Calculated properties

Compound & Space group & Theory & Formation energy [eV atom⁻¹] \\
\hline
NaNbN2 & Pna21 & r²SCAN+rVV10 & -1.01 \\
CuThPO & P4/nmm & HSE06 & -2.13 \\
CaNaSb & P4/nmm & r²SCAN+rVV10 & -0.82 \\
Ta4FeP & P4/mcc & PBEsol & -0.47 \\